compound & symmetry & case & method & result \\
\hline
zirconium(IV) telluride & R-3m, no. 166 & - & LDA & elastic stiffness c13 16.61 GPa; elastic stiffness c33 46.82 GPa; elastic stiffness c44 5.63 GPa; VRH Poisson's ratio 0.310 \\
Ti2Co3Ir & R-3m, no. 166 & - & r2SCAN & density of electronic states g(E) within roughly 0.2 eV on either side of the Fermi level 1.324 states/eV per atom \\
MnNiSeS & Pmm2 & -1% uniaxial strain along [010] & r2SCAN-L & theoretical band gap Eg 0.00 eV \\
NaAgMnH6 & F-43m, no. 216 & - & PBEsol & lowest ω_opt(Γ) (< 0 if imaginary) -558.9 1/cm \\